## reaction Pt(CH3)2(CO)2* → Pt(CH3)2(CO)* + CO* on Si-terminated PtSi(011) (axes b < a < c) precovered with 2.5 H per nm², supercell area of 1.58 nm²
optB88-vdW//rev-vdW-DF2 results
remark: the same calculation in rev-vdW-DF2 missed its lab check on clean surfaces' barriers; it may split as it lands; only an estimate, as no saddle converged
activation energy (Ea) relative to the adsorbed reactant state: 0.49 eV

## bare GaN(10-10), N atom (bonded to N, and to N of the surface) of intact adsorbed N2O, coverage 1.01 per nm²
r²SCAN ΔSCF on r²SCAN+rVV10 geometries results
remark: its lab check passed, but had no case like this
N 1s BE (vs. E_vac of the adsorbate-free surface, one-point calibration to experiment): 404.71 eV
XPS chemical shift of N 1s from the substrate component: 2.92 eV
N 1s CLS in the initial-state approximation, relative to the substrate peak: 1.74 eV
final-state contribution to the N 1s core-level shift relative to the substrate peak: 1.18 eV

## ordered inverse spinel dizinc stannate (P4₁22), Li-for-Zn substitution (LiZn), substitutional site 4a, coordination number 6 with O ligands, mean bond length at the site 2.12 Å
DD-RSH-CAM results
remark: this method missed its lab check on levels
zero-phonon energy for electron capture at a centre of charge 0: 2.86 eV
dFC (electron capture, initial charge state 0): 1.46 eV
average phonon energy for electron capture in charge state 0: 49 meV
lower bound to the Huang-Rhys S factor for electron capture at a centre in charge state 0: 29.7
classical barrier for electron capture by multiphonon emission at a center of charge 0: 0.34 eV
photoluminescence peak energy for radiative recombination of a conduction-band electron with the defect in charge state 0: 1.40 eV

## Al2O3 on 4H-SiC(0001), O atom (bonded to 3 Al at 1.80 to 1.95 Å; 4.8 Å from the defect's centre; 4.0 Å into the amorphous Al2O3 from the interface at the C face (000-1) of 4H-SiC) at an O vacancy (charge -1; spin moment 1 μB; 1.8 Å into the amorphous Al2O3 from the interface at the C face (000-1) of 4H-SiC) in a stack
r²SCAN ΔSCF on HSE06 geometries results
remark: atoms' shifts narrowly missed their lab check; one small model of the interface; the mean of any spin-split line
O 1s core-level shift relative to the same atom in the defect-free structure: -0.19 eV

## hydroxylated α-cristobalite SiO₂(101) (single silanols, 4.9 OH/nm²), band of the Si-O stretch of OH bonded to Hf and Si (one mode per cell) at the reacting site before the step O-HfCl3* + iPrOH → O-HfCl2(OiPr)* + HCl (earlier: HfCl4 binds at O-H and loses Cl as HCl), 1.6 nm² surface cell
r²SCAN+rVV10 results
remark: such values missed their lab check in r2SCAN+rVV10; less sure, as it couples to atoms that were held
vibrational frequency in the harmonic approximation: 830 cm^-1
harmonic frequency with H replaced by D: 808 cm^-1

## 3C-SiC:Tl (F-43m, 1.56% of Si sites, [Tl] = 7.6×10²⁰ cm⁻³), neutral dopants on a regular lattice, r2SCAN cell of the dopant-free crystal, SOC off
r²SCAN results
remark: not checked against measurements; its carriers are neither clearly free nor bound; the valence band edge is ill-defined
computed average minority-spin in-gap impurity band energy relative to the VBM: 0.27 eV
computed offset from the valence band maximum to the lower edge of the minority-spin in-gap dopant band: 0.14 eV
computed top of the minority-spin in-gap impurity band relative to the VBM: 0.37 eV
minority-spin in-gap impurity band filling: 52 %
proportion of the impurity-induced minority-spin gap states residing on thallium: 14 %
contribution from the neighbours of Tl to the impurity band in the band gap (minority spin): 31 %

## hydrogen-covered Si(001) with a (2×1) reconstruction, reaction GeH3SiH3(g) + H* → GeH3* + SiH4(g) (exchange with a surface group; the molecule's Ge atom gives one of its own H atoms to the leaving group, and takes the surface's) at a surface Ge atom next to Si, cell area 2.36 nm²
transition-state theory on rev-vdW-DF2//r²SCAN+rVV10 results
remark: not checked against measurements
common logarithm of the reaction rate in s⁻¹ per open site under 1 Torr of reactant gas at 400 °C: -5.3
common logarithm of the reaction rate in s⁻¹ per open site under 1 Torr of reactant gas at 600 °C: -3.3
common logarithm of the reaction rate in s⁻¹ per open site under 1 Torr of reactant gas at 800 °C: -2.0
common logarithm of the reaction rate in s⁻¹ per open site under 1 Torr of reactant gas at 1000 °C: -1.1
log_10 k(400 °C) for barrier crossing by the adsorbed reactant (k in s⁻¹): 3.3
log_10 k(600 °C) for barrier crossing by the adsorbed reactant (k in s⁻¹): 5.7

## amorphous In-Zn-O with In:Zn = 2:1, In atom (bonded to 6 O; 2.82 Å from the defect) at interstitial H (charge +1; as a hydroxyl; nearest metals In at 2.6 Å, In at 2.7 Å, In at 2.8 Å, In at 2.9 Å and In at 3.0 Å)
LAK on r²SCAN geometries results
remark: such values missed their lab check, which had only other elements; a learned potential made the glass; the sign means little, as η is near 1
¹¹⁵In quadrupole coupling C_Q (eQV_zz/h): -105 MHz

## gallium(III) arsenide (F4̄3m), Ge_As at the As core of the 90° Shockley partial dislocation, Burgers vector 1/6⟨112⟩, line along ⟨110⟩, glide plane (111), core structure: glide set, with the double-period reconstruction, one defect per 16.0 Å of line
dielectric-dependent r²SCAN hybrid on r²SCAN geometries results
remark: the same calculation in r2SCAN missed its lab check in Si; includes the potential of a charged line, which depends on the cell
binding energy to the dislocation in charge state -1 (positive = attractive): 0.94 eV

## clean AlN(11-20), reaction AlCl3(g) → AlCl2* + Cl* (dissociative adsorption; AlCl2 goes to the N atom and Cl to the Al atom) at two bonded surface atoms (bare Al and bare N), 1.07 nm² cell
r²SCAN+rVV10 results
Δμ (outward, per cell), adsorbed products minus pre-step surface: -0.44 e Å

## CH₃C(CH₂)CH₂* → CH₃C(CH)CH₂* + H* step on a θ-CuAl₂(101) slab with mixed Al/Cu termination
harmonic transition-state theory on RPBE//rev-vdW-DF2 results
remark: the surface itself rearranges
log10 k_fwd (s⁻¹) at 200 °C: 1.0
log10 k_fwd (s⁻¹) at 300 °C: 3.1
log10 k_fwd (s⁻¹) at 400 °C: 4.6

## MgZn7Se8 (F-43m), K on Zn's site, an ordered alloy, on the 4b site with 4 Se neighbours at a mean 2.47 Å
r²SCAN results
Q_Bader(K), q = -1: 0.76 e